Calculated properties

Q: What does DD-PBE0 on HSE06 geometries give for Nb on Mg's site in MgO (Fm-3m) (charge +2, spin 1/2, about D4h symmetry)?
A: The net unpaired spin on all magnesium atoms combined is 0.01 electrons, the net unpaired spin on all niobium atoms combined is 0.77 electrons and the net unpaired spin on all oxygen atoms combined is 0.22 electrons.